Computed values

Ti5In4 [I4/mmm, no. 139], sheared by +6.75% between the [100] and [001] axes by DFT (PBEsol) -> N(E) within ~0.2 eV of EF 0.855 states/eV per atom, ΔE vs. the undeformed cell 18.89 meV atom⁻¹, stress in shear 4.729 GPa
ordered ZrW0.5Mo0.5Cr [C2/m, no. 12] by r2SCAN meta-GGA -> N(E) within ~0.2 eV of EF 0.555 states/eV per atom
SrZnIn [C2/m], on the lattice of CaZnIn by DFT-LDA -> N(E) within ~0.2 eV of EF 0.452 states/eV per atom
Cr2N [I41/amd] by r²SCAN+rVV10 -> N(E) within ~0.2 eV of EF 0.964 states/eV per atom
La2CuAu3Sn4 [P-4m2, no. 115], +1.6% biaxial strain parallel to (110), zero out-of-plane strain by DFT (PBEsol) -> N(E) within ~0.2 eV of EF 0.402 states/eV per atom, ΔE vs. the undeformed cell 6.854 meV atom⁻¹, mean in-plane stress (negative in compression) 2.986 GPa
YCrRh6 [P4/mmm, no. 123] by DFT-LDA -> N(E) within ~0.2 eV of EF 0.851 states/eV per atom
Ti3PtSi4 [Pm], +1.5% uniaxial strain along [001], other dimensions held by r2SCAN meta-GGA -> N(E) within ~0.2 eV of EF 0.552 states/eV per atom, ΔE vs. the undeformed cell 1.331 meV atom⁻¹, uniaxial stress σ (positive in tension) 2.211 GPa
Cr4Zn2CS [P-3m1] by DFT-LDA (remark: not the ground state) -> N(E) within ~0.2 eV of EF 1.024 states/eV per atom, spin polarization near EF 14.23 %, maximum site-projected spin moment 0.553 Bohr magnetons
BaCuTeO6 [P312, no. 149] by DFT (PBEsol) -> N(E) within ~0.2 eV of EF 0.556 states/eV per atom
KHgH3 [Pm-3m, no. 221] by LDA+SOC -> N(E) within ~0.2 eV of EF 0.120 states/eV per atom
UNCl [P4/nmm], +1% uniaxial strain along [001] by r2SCAN meta-GGA (remark: doubtful) -> N(E) within ~0.2 eV of EF 0.511 states/eV per atom, spin polarization near EF 100 %
Y3Mg4Al2 [C2/m, no. 12] by HSE06 hybrid DFT -> N(E) within ~0.2 eV of EF 0.478 states/eV per atom
Y2Ni2Zn [Immm, no. 71], sheared by +0.75% between the [100] and [010] axes by HSE06 hybrid DFT -> N(E) within ~0.2 eV of EF 0.492 states/eV per atom, ΔE vs. the undeformed cell 0.163 meV atom⁻¹, stress in shear 0.376 GPa
Ca2IrO4 [I4/mmm] by DFT (PBEsol) -> N(E) within ~0.2 eV of EF 0.488 states/eV per atom
Y2Ni4AlGe3 [P-4m2, no. 115] by r²SCAN+rVV10 -> N(E) within ~0.2 eV of EF 0.583 states/eV per atom
YMn2GeSi [I4mm, no. 107] by DFT-LDA -> N(E) within ~0.2 eV of EF 0.545 states/eV per atom, spin polarization near EF 2.04 %, maximum site-projected spin moment 1.651 Bohr magnetons, E_MCA (positive: easy axis, negative: easy plane) 0.192 meV atom⁻¹, uniaxial magnetocrystalline anisotropy constant Ku (positive for easy axis) 2.037 MJ/m³, mL (most magnetic element) 0.048 Bohr magnetons
Rb2MoBr6 [Fm-3m, no. 225] by DFT (PBEsol) -> N(E) within ~0.2 eV of EF 0.574 states/eV per atom, spin polarization near EF 100 %, maximum site-projected spin moment 1.391 Bohr magnetons
CaYSe2 [P6_3/mmc, no. 194] by DFT-LDA -> N(E) within ~0.2 eV of EF 0.382 states/eV per atom
ordered Sn0.5Si3.5C [Imm2, no. 44] by DFT (PBEsol) -> N(E) within ~0.2 eV of EF 0.211 states/eV per atom
Sc2Ni4AlSi3 [P-4m2, no. 115], sheared by +3.38% between the [110] and [001] axes by r2SCAN meta-GGA -> N(E) within ~0.2 eV of EF 0.539 states/eV per atom, ΔE vs. the undeformed cell 3.569 meV atom⁻¹, stress in shear 2.397 GPa
Co2PtNiSi2 [P-4m2] by DFT-LDA -> N(E) within ~0.2 eV of EF 0.583 states/eV per atom
Sc2ZrIn [P4/mmm, no. 123] by DFT-LDA -> N(E) within ~0.2 eV of EF 0.961 states/eV per atom, mean magnitude of the group velocity on the Fermi surface 2.835 10⁵ m/s
CoCu3Al6 [P3m1], -1% uniaxial strain along [1-100] by SG4 -> N(E) within ~0.2 eV of EF 0.194 states/eV per atom
W3TiC2Ge2 [P3m1, no. 156], using the Nb3TiC2Ge2 cell parameters by DFT (PBEsol) -> N(E) within ~0.2 eV of EF 0.420 states/eV per atom, G_VRH 75.72 GPa, polycrystalline Young's modulus (Hill) 197.4 GPa, single-crystal elastic constant C11 264.8 GPa, single-crystal elastic constant C12 113.8 GPa, single-crystal elastic constant C13 125.8 GPa